We ran DFT-r2SCAN on B11 ZrAg (P4/nmm, #129) and found that its bulk elastic modulus is 115 GPa.
When orthorhombic intermetallic Co7Ni (Pmm2, #25) (+1.5% equibiaxial strain in (001), other strain components zero) is calculated with DFT (LDA), the net spin moment is 1.55 Bohr magnetons per atom.
When cubic intermetallic PtSn2 (Fm-3m, #225) (in the PtGa2 lattice) is calculated with DFT-PBEsol, the DOS within ~0.2 eV of EF is 0.269 states/eV per atom, the Fermi velocity averaged over the Fermi surface is 7.658 10⁵ m/s, the isotropic shear modulus μ (Hill approximation) is 29.59 GPa, the Young's modulus (Voigt–Reuss–Hill average) is 86.32 GPa, the elastic tensor component C11 is 405.3 GPa and the elastic tensor component C12 is 315.9 GPa.
When MoSi4C5 (P3m1) (+0.8% uniaxial strain along [11-20]) is calculated with GFN1-xTB (tight binding), the DOS within ~0.2 eV of EF is 0.304 states/eV per atom, the E_strain is 0.557 meV/atom and the axial stress under uniaxial loading (tensile positive) is 2.117 GPa.
We ran PET-OMat-S (machine-learned potential) on monoclinic hafnium tantalum carbide (HfTa3C4) (C2/m, #12) (-1% (100) biaxial strain) and found that its mean atomic volume is 11.4 Å^3/atom.
We ran DFT-PBE on tetragonal intermetallic ZrMn4Al8 (I4/mmm, #139) and found that its cell parameter a is 8.708 Å and its c is 4.953 Å.
We ran DFT-PBE on a 2D slab of tantalum sulfide (TaS2) (remark: without LO-TO splitting) and found that its ω_max(Γ) is 366 cm^-1.
When orthorhombic In3GaPSb3 (Pmm2, #25) is calculated with DFT (LDA) (remark: doubtful: it includes the strain energy of another functional's geometry), the heat of formation is -0.09 eV/atom.